DFT results

Q: What does DFT (r2SCAN) give for Gd2W2O9 [P-1]?
A: The Bader partial charge averaged over Gd sites is 2.26 e, the Bader partial charge averaged over W sites is 3.07 e and the Bader partial charge averaged over O sites is -1.19 e.